With DFT-HSE06, we obtain for monoclinic GaSbO4 in C2/m a theoretical energy band gap of 3.3 eV.
With DFT-HSE06, we obtain for Al3N2P in P3m1 (+1.5% shear strain between [0001] and [11-20]) a theoretical energy band gap of 0.0 eV.
Calculations on orthorhombic MgCd2SeTe2 in Imm2 with DFT-r2SCAN yield a theoretical energy band gap of 1.5 eV.
With DFT-HSE06, we obtain for monoclinic FrAgF5 in C2/m (biaxial ε_∥ = +1%, (010) plane) a theoretical energy band gap of 0.0 eV.
Calculations on trigonal ordered Ge0.75Si0.25 in P3m1 (biaxial ε_∥ = +2%, (0001) plane) with DFT-HSE06 yield a theoretical energy band gap of 0.3 eV.
With evGW0@r2SCAN, we obtain for Be2TeO in Cmmm a theoretical energy band gap of 1.4 eV.
Calculations on BaAg2As2 in P4/mmm with DFT-PBEsol yield a theoretical energy band gap of 0.0 eV.
Calculations on tetragonal BeLiVO4 in I-4 (biaxial ε_∥ = +1.5%, (100) plane) with DD-RSH-CAM yield a theoretical energy band gap of 7.5 eV.